{"formula": "cubic ordered Sn0.5Si0.5F3", "sg": "Fm-3m", "xc": "r²SCAN", "average electron effective mass [mₑ]": 0.80}
{"formula": "hexagonal IrSb2Sc6", "sg": "P-62m", "xc": "r²SCAN", "formation enthalpy [eV atom⁻¹]": -0.88}
{"formula": "orthorhombic Ag5Sr6", "sg": "Immm", "xc": "r²SCAN", "average partial charge on strontium by Bader partitioning [e]": 1.24, "average partial charge on silver by Bader partitioning [e]": -1.49}
{"formula": "monoclinic Ga4PbS7", "sg": "Pc", "xc": "r²SCAN", "electric field gradient V_zz at Pb [×10²¹ V/m²]": -23.7, "EFG asymmetry (Pb)": 0.72}
{"formula": "tetragonal Ba2ClO3Tb", "sg": "P4/nmm", "xc": "HSE", "remark": "4f levels left out", "calculated minimum vertical gap between the valence and conduction bands [eV]": 4.78}
{"formula": "monoclinic AcBr6NaTl2", "sg": "P21/c", "xc": "r²SCAN+rVV10", "ΔE_hull [meV per atom]": 61, "cohesive energy per atom [eV atom⁻¹]": 3.50, "density [g/cm^3]": 5.48, "heat of formation with spin-orbit effects included [eV atom⁻¹]": -1.608}
{"formula": "rhombohedral AtFrO6Sr2", "sg": "R3", "xc": "r²SCAN", "formation enthalpy [eV atom⁻¹]": -1.67}
{"formula": "monoclinic C3H7Br2NO2Pb", "sg": "P21/c", "xc": "r²SCAN+rVV10", "closest N–H contact distance [Å]": 1.03, "closest H–C contact distance [Å]": 1.09, "closest C–O contact distance [Å]": 1.27, "closest H–Br contact distance [Å]": 2.41, "closest Pb–O contact distance [Å]": 2.57}
{"formula": "Na3PaS4", "sg": "Cmmm", "xc": "r²SCAN + SOC", "magnitude of the valence-band spin splitting [meV]": 0.00, "valence-band spin-splitting strength α_v [eV Å]": 0.00, "spin splitting Δ_CB [meV]": 0.00, "spin-splitting coefficient α_CB [eV Å]": 0.00}
{"formula": "orthorhombic B2O8Si2Sr", "sg": "Pnma", "xc": "r²SCAN", "band-gap shift per unit pressure [meV/GPa]": 62.2, "calculated change in band gap per unit volumetric strain [eV]": -5.57, "calculated a_V (lowest direct gap) [eV]": -5.61, "K [GPa]": 89.7}
{"formula": "rhombohedral N2NaTa", "sg": "R-3m", "xc": "r²SCAN", "ab-plane effective electron mass [mₑ]": 0.56, "electron effective mass along c [mₑ]": 1.1}
{"formula": "triclinic C12H21ClO3Sn2", "sg": "P-1", "xc": "HSE", "calculated band gap [eV]": 5.35}
{"formula": "monoclinic Mg2NiZn2", "sg": "C2/c", "xc": "r²SCAN", "imaginary dielectric function ε_2 (interband only) at 0.5 eV": 111, "imaginary dielectric function ε_2 (interband only) at 0.75 eV": 69, "imaginary dielectric function ε_2 (interband only) at 1 eV": 42, "imaginary dielectric function ε_2 (interband only) at 1.25 eV": 30, "imaginary dielectric function ε_2 (interband only) at 1.5 eV": 25, "imaginary dielectric function ε_2 (interband only) at 2 eV": 22}
{"formula": "tetragonal Ag2AuCa5", "sg": "I4/mcm", "xc": "r²SCAN", "calculated E_g (with SOC) [eV]": 0.00}
{"formula": "orthorhombic Ga5Pt2Sr", "sg": "Immm", "xc": "r²SCAN", "remark": "metallic, and in good metals electrons carry most of the heat", "ratio of bulk modulus to shear modulus": 2.04, "longitudinal sound velocity [km/s]": 3.93, "v_t [km/s]": 2.14, "Debye velocity [km/s]": 2.39, "characteristic Debye temperature Θ [K]": 267, "lower limit of lattice thermal conductivity [W/m·K]": 0.64}
{"formula": "tetragonal Au4BaBi4", "sg": "P42/nmc", "xc": "r²SCAN+rVV10", "formation enthalpy [eV atom⁻¹]": -0.26}